DFT results

[r2SCAN + Boltzmann transport with a constant mean free path] beta1-Mg₃In, r2SCAN structure (remark: this method missed its lab check; the bands' parts of the mean Hall coefficient nearly cancel, so unequal scattering could change even its sign): apparent carrier conc. n_Hall at 295 K (from magnitude of avg. RH) = 21.8 ×10²² cm⁻³, Hall mobility μH at 295 K per nanometer of mean free path = 0.223 cm2/V·s
[PBEsol + Boltzmann transport with a constant mean free path] CuAuSn (I4/mmm), r2SCAN structure (remark: the same calculation in r2SCAN missed its lab check): apparent carrier conc. n_Hall at 295 K (from magnitude of avg. RH) = 18.6 ×10²² cm⁻³, Hall mobility μH at 295 K per nanometer of mean free path = 0.310 cm2/V·s